Computed values

Compound & Symmetry & Case & Theory & Remark & Result \\
\hline
AgCSc & I4mm & - & r2SCAN & - & net magnetization 0.00 μB per atom \\
Al₂GaMnTi₄(120) surface & Pmmm & - & r2SCAN & - & surface energy σ 1.96 J/m² \\
HfZrSe2 & Pmma & - & r²SCAN+rVV10 & - & bulk modulus B0 125 GPa \\
C₃₆Cl₃₂Co₃Ni₄V₉ & P1 & - & r²SCAN+rVV10 & the magnetic order is undecided & highest magnetic moment on any atom 2.59 Bohr magnetons; magnetization 0.12 T; energy by which FM order is favored over the best competing order -29 meV per magnetic atom \\
GaSnO2 & Immm & - & r²SCAN+rVV10 & - & theoretical Eg^dir 1.94 eV \\
As₄Bi₂Sn₂Sr & P-3m1 & start: HSE06 & G0W0 from HSE06 with spin-orbit coupling & - & classification margin from one-shot GW 0.47 eV \\
AlGeZr₆ & P-1 & - & r2SCAN & - & net magnetization 0.00 μB per atom \\
Li6BeV3O3H6F23 & R3 & - & HSE06 & - & ΔHf -2.59 eV/atom \\
GeMgNi₂O₅ & Imma & - & r²SCAN+U & - & volume per atom 10.0 Å³/atom \\
Mg₂MnN₄Ru & I-4m2 & - & r2SCAN & - & mass per unit volume 5.66 g cm⁻³; crystal binding energy relative to isolated atoms 4.47 eV/atom; electronic DOS g(EF) 0.15 per eV per atom \\
Bi5Mn7O18 & P-1 & - & r2SCAN & - & highest magnetic moment on any atom 3.28 Bohr magnetons; magnetization 0.00 T; energy by which FM order is favored over the best competing order -22 meV per magnetic atom \\
F₈MoV & P-1 & - & r²SCAN+U+rVV10 & the magnetic order is undecided & highest magnetic moment on any atom 1.02 Bohr magnetons; magnetization 0.00 T; energy by which FM order is favored over the best competing order -1 meV per magnetic atom \\